Crystal & Space group & Case & Theory & Remark & Result \\
\hline
nickel phosphorus trisulfide & #12 & 2D form, 1L nanosheet & PBE+D3(BJ) & not the ground state & average nearest-neighbour interatomic distance 2.129 Å; distance between the outermost atomic planes 3.050 Å; a-axis lattice constant 5.773 Å \\
rutile GeO2 & P42/mnm & (001) surface, 10.2 Å film & PBE & - & average nearest-neighbour interatomic distance 1.861 Å; separation of the film's two opposite outermost atomic planes 9.080 Å \\
PtSe2Te2Ti & #8 & 2D form, layer count 3 & r2SCAN+D3(BJ) & - & average nearest-neighbour interatomic distance 2.543 Å; distance between the outermost atomic planes 15.77 Å; average interlayer spacing 6.221 Å \\
Al2BaP2(11-20) slab & #194 & 7.9-Å-thick slab & PBE & - & average nearest-neighbour interatomic distance 2.493 Å; separation of the film's two opposite outermost atomic planes 6.672 Å; closest atom–atom distance 2.294 Å \\